Computed values

## CrLaGe3 in P63/mmc, #194
r²SCAN results
modulus of elasticity in shear: 56.3 GPa
tensile modulus: 136 GPa
transverse contraction ratio: 0.21
mass density: 6.86 g/cm3
K: 75.0 GPa
universal anisotropy: 0.25

## Y6Ir5Ag in Immm
r²SCAN results
modulus of elasticity in shear: 43.9 GPa
tensile modulus: 118 GPa
transverse contraction ratio: 0.34
mass density: 10.9 g/cm3
K: 126 GPa
universal anisotropy: 0.20